Computed values

| Crystal | Symmetry | Theory | Result |
|---|---|---|---|
| Ag₂InSbS₄ | Pmn2₁, no. 31 | r2SCAN with spin–orbit coupling | valence spin splitting 0.00 meV; valence spin splitting coefficient α 0.06 eV Å; conduction spin splitting 0.00 meV |
| Sc₂Ir₃Zn | P3̄m1, no. 164 | r²SCAN | colour CIELAB (L*) 77; colour CIELAB (a*) 1; colour CIELAB (b*) 9; colour CIELAB (C*) 9 |
| Ba₂Ag₂S₃ | C2/m, no. 12 | r2SCAN+rVV10 shifted to the HSE06 gap | refractive index at 589 nm (at 8° from a) 2.64; refractive index at 589 nm (along b) 2.67; refractive index at 589 nm (nearly perpendicular to the ab plane) 2.72 |
| Sc₂Cr₃Si₄ | P4₁2₁2, no. 92 | r²SCAN | bulk modulus 109 GPa |
| Ba₂ZnPtO₆ | Fm3̄m, no. 225 | r²SCAN | theoretical whole band gap of the insulating spin 1.63 eV |
| GeNTe | Cm, no. 8 | r2SCAN+rVV10 | mean Bader basin volume (Ge) 29.9 Å³; mean Bader basin volume (N) 20.2 Å³; mean Bader basin volume (Te) 37.4 Å³ |
| MgZrNiIr | F4̄3m, no. 216 | r²SCAN | electrons per atom (filled shells, Zr 4d) 3.2; band centre from the Fermi level (filled shells, Zr 4d) -2.96 eV; electrons per atom (filled shells, Ni 3d) 8.9; band centre from the Fermi level (filled shells, Ni 3d) -1.92 eV; electrons per atom (filled shells, Ir 5d) 8.2; band centre from the Fermi level (filled shells, Ir 5d) -3.04 eV |
| RbLuFeO3 | Cmcm | r2SCAN+U | mean Bader basin volume (Rb) 26.2 Å³; mean Bader basin volume (Lu) 12.2 Å³; mean Bader basin volume (Fe) 10.9 Å³; mean Bader basin volume (O) 17.0 Å³ |
| LiAlCr₄S₈ | F4̄3m, no. 216 | r²SCAN | electron density of states mass 1.3 m_e; effective density of conduction states at 300 K 3.6e+19 per cm³; distance to the next conduction band of its spin 0.07 eV; hole mass 5.4 m_e; hole density of states mass 8.1 m_e; effective density of valence states at 300 K 5.8e+20 per cm³ |
| YNb₆Sn₆ | Immm, no. 71 | r²SCAN | interband ε2 (3 eV) 16; interband ε2 (5 eV) 13 |
| Cs2Li2SnBr6 | C2/m | HSE | theoretical least direct gap 3.96 eV; theoretical band gap with spin-orbit coupling 3.63 eV; theoretical least direct gap with spin-orbit coupling 3.90 eV |
| RuPd₂Pt | P4mm, no. 99 | r²SCAN | permittivity at 633 nm (ε1) -26; permittivity at 633 nm (ε2) 28 |